Computed values

Au₁₀Mg₃Y₄ in Cmce; r2SCAN meta-GGA; average Bader volume per Y atom: 14.8 Å^3; average Bader volume per Mg atom: 6.3 Å^3; average Bader volume per Au atom: 26.5 Å^3